Simulation summary

Compound & Symmetry & Case & Method & Result \\
\hline
Ta₂O₅ & Cm, no. 8 & under uniaxial strain of +1.6% in the [001] direction & DFT-PBE & longest distance from Ta to its first shell of neighbours 2.293 Å; mean transverse strain -0.369 % \\
NbTaO₅ & Pmm2, no. 25 & - & DFT-PBEsol & longest distance from Ta to its first shell of neighbours 2.189 Å \\